First-principles data

| formula | space group | functional | calculated band-gap energy [eV] | experiment |
|---|---|---|---|---|
| orthorhombic Mo3Re | Pmm2 | r2SCAN | 0.0 | Mo3Re (A15, Pm-3n): band gap = 0 eV (a metal, no gap) |